Simulation summary

When GeMoSi (Cm) is calculated with LDA, the ρ is 7.847 g/cm^3, the mean nearest-neighbour distance is 2.589 Å, the cell parameter a is 12.13 Å, the unit cell dimension b is 4.571 Å, the unit-cell parameter c is 4.588 Å and the lattice angle β of the conventional cell is 101.2 °.
We ran PBEsol on MnFeNi6 (Fm-3m) (-0.75% biaxial strain in the (001) plane) and found that its ρ is 9.022 g/cm^3, its mean nearest-neighbour distance is 2.457 Å, its minimum first-shell coordination distance d$_{min}$ of Mn is 2.457 Å, its maximum distance from Mn to its first-shell neighbors is 2.476 Å and its out-of-plane strain ε$_⊥$ for the (001) orientation is 0.828 %.
When rock-salt NNb is calculated with PBEsol, the ρ is 8.463 g/cm^3, the mean nearest-neighbour distance is 2.189 Å, the cell parameter a is 4.378 Å and the average Nb-site bond length (6 nearest neighbors) is 2.189 Å. Measurements on NNb (Fm-3m) find a density of 8.4 g/cm³ (NaCl type) and a = 4.37 Å (NaCl type).
When Be2Cd2Se3Te (Pmm2) is calculated with PBE, the ρ is 5.167 g/cm^3, the mean nearest-neighbour distance is 2.410 Å, the cell parameter a is 4.008 Å, the unit cell dimension b is 8.114 Å, the unit-cell parameter c is 6.001 Å and the average Be-site bond length (4 nearest neighbors) is 2.355 Å.
When pyrochlore La$_2$O$_7$Ti$_2$ is calculated with PBEsol, the ρ is 5.766 g/cm^3, the mean nearest-neighbour distance is 2.057 Å, the cell parameter a is 10.38 Å and the average Ti-site bond length (6 nearest neighbors) is 1.986 Å. Experiment gives La2O7Ti2 (P21) a density of 5.6 g/cm³.
When InAlAsSb (Pmm2) is calculated with PBE, the ρ is 4.737 g/cm^3, the mean nearest-neighbour distance is 2.617 Å, the cell parameter a is 4.349 Å, the unit cell dimension b is 4.399 Å, the unit-cell parameter c is 6.202 Å and the average In-site bond length (4 nearest neighbors) is 2.755 Å.
We ran PBEsol on w-InN and found that its ρ is 6.889 g/cm^3, its mean nearest-neighbour distance is 2.159 Å, its cell parameter a is 3.541 Å, its unit-cell parameter c is 5.721 Å and its average In-site bond length (4 nearest neighbors) is 2.161 Å. Measurements on InN (P63mc) find a density of 6.88 g/cm³ and a = 3.548 Å (hexagonal, unstrained).
When MoN$_2$Zr (P-3m1) (P-3m1-type order, 8% pairs of dissimilar atoms) is calculated with r²SCAN, the ρ is 7.976 g/cm^3, the mean nearest-neighbour distance is 2.240 Å, the cell parameter a is 3.008 Å and the unit-cell parameter c is 17.16 Å.
We ran r2SCAN+rVV10 on H2NiO2 (P3m1) (remark: not the ground state) and found that its ρ is 3.888 g/cm^3, its mean nearest-neighbour distance is 1.165 Å, its cell parameter a is 3.309 Å, its unit-cell parameter c is 4.176 Å and its shortest interatomic distance involving Ni is 1.914 Å. Experiment gives H2NiO2 (β, P-3m1) a density of 3.97 g/cm³.
When MoO$_6$Se (Amm2) is calculated with rev-vdW-DF2, the ρ is 4.332 g/cm^3, the mean nearest-neighbour distance is 1.782 Å, the cell parameter a is 3.675 Å, the unit cell dimension b is 3.679 Å, the unit-cell parameter c is 15.36 Å and the average Se-site bond length (5 nearest neighbors) is 1.883 Å.
When HfZrSe4 (Pmmn) is calculated with PBE, the ρ is 6.731 g/cm^3, the mean nearest-neighbour distance is 2.685 Å, the cell parameter a is 4.629 Å, the unit cell dimension b is 4.630 Å, the unit-cell parameter c is 13.48 Å and the average Se-site bond length (2 nearest neighbors) is 2.685 Å.
We ran PBEsol on CTa (P6$_3$/mmc) and found that its ρ is 12.45 g/cm^3, its mean nearest-neighbour distance is 2.129 Å, its cell parameter a is 3.688 Å, its unit-cell parameter c is 4.372 Å and its average Ta-site bond length (5 nearest neighbors) is 2.152 Å. As measured, CTa (NaCl type, Fm-3m) has a density of 14.49 g/cm³.